Simulation summary

gaseous RhOF⁻, quartet, anion of: fluorooxorhodium by ωB97X-D3(BJ) -> R_Rh–O 1.738 angstrom, R_Rh–F 2.004 angstrom, angle subtended at Rh by F and O 180 °
gaseous RhOBr⁺, quartet, cation of: bromooxorhodium by ωB97X-D3(BJ) (remark: a ground state's spin is unsure) -> R_Rh–O 1.658 angstrom, R_Rh–Br 2.287 angstrom, angle subtended at Rh by Br and O 103 °
gaseous Rh(acac)(cod), acac: acetylacetonate, cod: 1,5-cyclooctadiene by PBE0-D3(BJ) -> Rh–O distance, centre to ligand 2.04 angstrom, minimum Rh–C distance between the central atom and the ligands 2.087 angstrom, longest center-to-ligand Rh-C distance 2.103 angstrom, q(Rh) from IAO population analysis, central atom 0.67 e, q_Bader of the central Rh 0.69 e
gaseous Rh(O2CH)2, name: bis(formato)rhodium by ωB97X-D3(BJ) -> center–ligand internuclear distance R(Rh–O) 2.078 angstrom, narrowest O–Rh–O angle 63 °, maximum bond angle θ(O-Rh-O) 180 °
gaseous RhOBr⁻, quartet, anion of: bromooxorhodium by ωB97X-D3(BJ) -> R_Rh–O 1.738 angstrom, R_Rh–Br 2.512 angstrom, angle subtended at Rh by Br and O 180 °
gaseous Rh(hfac)(cod)⁻, doublet, anion of: (1,5-cyclooctadiene)(hexafluoroacetylacetonato)rhodium by ωB97X-D3(BJ) -> center–ligand internuclear distance R(Rh–O) 2.031 angstrom, shortest distance from the central rhodium atom to a ligand carbon atom 2.078 angstrom, max. central atom-ligand distance d(Rh-C) 2.095 angstrom, θ_O-Rh-O 93 °, O-Rh-cod angle 133 degrees
gas-phase ligand exchange Rh(acac)3 + AlH3 → RhH(acac)2 + AlH2(acac), acac: acetylacetonate by ωB97X-D3(BJ) -> length of the reacting Rh–O bond in the first reactant 2.00 angstrom, Mayer bond index for the Rh-O bond that reacts in the first reactant 1.11, Hirshfeld charge q_Rh in reactant 1 0.56 e, bond distance d(Al–H) (reactant 2, reacting bond) 1.59 angstrom, second-reactant Mayer bond order for the Al–H bond that undergoes reaction 0.95, Hirshfeld charge at the Al center of the second reactant 0.49 e